formula  space group  method  Fermi-level density of states g(E<sub>F</sub>) in the presence of SOC [per eV per atom]
monoclinic Am<sub>2</sub>ClF<sub>6</sub>  C2/m  r²SCAN  0.72
Mg2SbSe  R-3m  r²SCAN  0.26